Compound	Symmetry	Method	Remark	Result
Na3AgAu2C6	C2/m	MS-PBEl	-	hole conductivity effective mass (directional harmonic mean) 0.988 mₑ; enthalpy of mixing ΔH_mix from the P4/mmm end members NaAgC2 and NaAuC2 -2.334 meV atom⁻¹
triclinic Si4SeS3	P1	r2SCAN+rVV10	-	hole conductivity effective mass (directional harmonic mean) 0.561 mₑ; enthalpy of mixing ΔH_mix from the Cmc21 end members SiSe and SiS 3.116 meV atom⁻¹
triclinic Ba4Si2Te5S3	P1	DFT (LDA)	-	hole conductivity effective mass (directional harmonic mean) 1.097 mₑ
Ba2SI2	C2/m	HSE06+D3	-	hole conductivity effective mass (directional harmonic mean) 0.922 mₑ
monoclinic Rb2CaZn2Se3S	Cm	DFT-r2SCAN	doubtful	hole conductivity effective mass (directional harmonic mean) 0.817 mₑ
cubic K2LaO6At	Fm-3m	DFT-r2SCAN	doubtful	hole conductivity effective mass (directional harmonic mean) 2.242 mₑ
monoclinic Ag4AlGa3S8	C2	DFT-PBEsol	doubtful: it relaxed to a cell whose proportions differ from the given one's by over 8%	hole conductivity effective mass (directional harmonic mean) 0.428 mₑ; enthalpy of mixing ΔH_mix from the I-42d end members AgGaS2 and AgAlS2 0.681 meV atom⁻¹
monoclinic SrH2PbO2Br2	Cm	DFT-PBEsol	-	hole conductivity effective mass (directional harmonic mean) 1.645 mₑ; Hill-averaged shear modulus GH 12.41 GPa; isotropic Young's modulus in the Voigt–Reuss–Hill (VRH) scheme 32.70 GPa; Hill-averaged Poisson ratio 0.318; polycrystalline longitudinal elastic wave velocity vl 2.938 km/s
monoclinic ZrBr2I2	C2/c	rev-vdW-DF2	-	hole conductivity effective mass (directional harmonic mean) 0.674 mₑ
tetragonal CuCd2AlSe4	I-4	DFT-HSE06	-	hole conductivity effective mass (directional harmonic mean) 0.374 mₑ
cubic YGaF6	Fm-3m	r2SCAN+D3(BJ)-ATM	doubtful	hole conductivity effective mass (directional harmonic mean) 3.872 mₑ
Sc2GaF9	P-3m1	GLLB-SC	doubtful	hole conductivity effective mass (directional harmonic mean) 1.279 mₑ